orthorhombic KCuNpS3 [Cmcm, #63], at 300 K / r²SCAN / frequency ω at which the normalized cumulative κL reaches 50% 48 1/cm / frequency ω at which the normalized cumulative κL reaches 90% 91 1/cm
monoclinic InGa2MoO6 [C2/c, #15], at 300 K / r²SCAN+U / frequency ω at which the normalized cumulative κL reaches 50% 61 1/cm / frequency ω at which the normalized cumulative κL reaches 90% 151 1/cm
cubic AgCr4SnSe8 [F-43m, #216], at 300 K / r²SCAN / frequency ω at which the normalized cumulative κL reaches 50% 36 1/cm / frequency ω at which the normalized cumulative κL reaches 90% 101 1/cm
monoclinic RbBe2P3O10 [C2/c, #15], at 300 K / r²SCAN / frequency ω at which the normalized cumulative κL reaches 50% 82 1/cm / frequency ω at which the normalized cumulative κL reaches 90% 384 1/cm
monoclinic Ba2GaSbO [P2_1/m, #11], at 600 K / r²SCAN+rVV10 / frequency ω at which the normalized cumulative κL reaches 50% 37 1/cm / frequency ω at which the normalized cumulative κL reaches 90% 91 1/cm
tetragonal Cu3AsSe4 [I-42m, #121], at 300 K / r²SCAN / frequency ω at which the normalized cumulative κL reaches 50% 35 1/cm / frequency ω at which the normalized cumulative κL reaches 90% 87 1/cm
Ba4HfAs4 [P42/nmc], at 300 K / r²SCAN+rVV10 / frequency ω at which the normalized cumulative κL reaches 50% 25 1/cm / frequency ω at which the normalized cumulative κL reaches 90% 71 1/cm
tetragonal Si2BAs [I-42d, #122], at 600 K / r²SCAN / frequency ω at which the normalized cumulative κL reaches 50% 94 1/cm / frequency ω at which the normalized cumulative κL reaches 90% 164 1/cm